Computed values

crystal	space group	method	result
Mg2PdSi2	C2/m	r²SCAN	Bader partial charge averaged over Mg sites 1.61 e; Bader partial charge averaged over Pd sites -1.48 e; Bader partial charge averaged over Si sites -0.87 e
Ba6Sr8Ca	R-3	r²SCAN	Bader partial charge averaged over Ba sites 0.33 e; Bader partial charge averaged over Sr sites -0.09 e; Bader partial charge averaged over Ca sites -1.27 e